HfZrNi₂GaSb (space group Fdd2, #43)
functional: SevenNet-l3i5 (machine-learned potential)
energy of formation: -0.66 eV/atom

CaCuAs (space group I4₁md, #109)
functional: DFT-LDA
density of states within about 0.4 eV of the Fermi level: 0.295 states/eV per atom

MgLa₂GeO₆ (space group R3̄, #148), lithium-for-germanium substitution (Li_Ge), 1/4 substitution
functional: DD-r2SCANH
calculated widest gap near the Fermi level: 4.423 eV
net spin moment of the cell: 3 μB
largest spin moment on one atom: 0.416 μB

BaCu₂P₂ (space group P4/nmm, #129)
functional: HSE
calculated band gap: 0.00 eV

filled skutterudite BaRu₄Sb₁₂, nickel-for-ruthenium substitution (Ni_Ru), 1/8 substitution
functional: r²SCAN
substitution energy: -0.29 eV

CrCo₃ (111) surface (space group Pm3̄m, #221), film 6.0 angstroms in thickness
functional: r²SCAN
remark: doubtful: the cells may be in different spin or electronic states, so their differences needn't come from the stated change
work function: 5.10 eV

Cd₅HgS₄Se₂ (space group P3m1, #156), neutral missing sulfur atom (v_S) (site 4 of 4), 36-atom simulation cell
functional: DSH
calculated widest gap near the Fermi level: 1.899 eV
calculated gap between filled and empty levels: 1.899 eV

BaPbFeNbO₆ (space group F4̄3m, #216)
functional: HSE
energy of formation: -2.32 eV/atom